Computed values

compound	symmetry	method	remark	static dielectric constant
Zn6Se5Te	P31m	DFT (PBEsol)	doubtful	10.3
Ra2CaWO6	Fm-3m	DFT (PBEsol)	-	27.4
K2Cd2STe2	C2/m	DFT (PBEsol)	-	12.8
GaAl4N5	I-4	DFT (PBEsol)	-	8.8
MgLi2SiSeS3	Cm	DFT (PBEsol)	-	7.1
Ba4AgAuO4F2	C2/m	DFT (PBEsol)	-	12.9
Cs2MgSnTe4	I-42m	DFT (PBEsol)	-	9.5
GeSiO4	I41md	DFT (PBEsol)	-	12.7
NaH3Si2O6	Fdd2	DFT (r2SCAN)	-	5.0
CsRbLi2Mo2O8	P3	DFT (PBEsol)	-	7.0
Mg5S4Se	I4/mmm	SG4	-	15.3
Zn4SbPN6	Cm	DFT (PBEsol)	-	12.1